Computed values

When a Zn atom (bonded to 4 O at 1.89 to 2.06 Å) in amorphous InGaZnO$_{4}$ cooled from the melt at 270 K/ps (defect-free, melt-quenched sample 8) is calculated with LAK on r²SCAN geometries (remark: such values missed their lab check; a learned potential made the glass), the nuclear quadrupole coupling constant C_Q of ⁶⁷Zn is -23.9 MHz.
We ran HSE06 on r²SCAN geometries on a Zn atom (bonded to 4 O; 3.09 Å from the defect) at interstitial H (charge +1; as a hydroxyl; nearest metals Zn at 2.3 Å, In at 2.7 Å, Zn at 2.7 Å, Zn at 2.8 Å and In at 2.8 Å) in amorphous In-Zn-O with In:Zn = 1:3 (remark: such values missed their lab check; a learned potential made the glass) and found that its nuclear quadrupole coupling constant C_Q of ⁶⁷Zn is 26.8 MHz.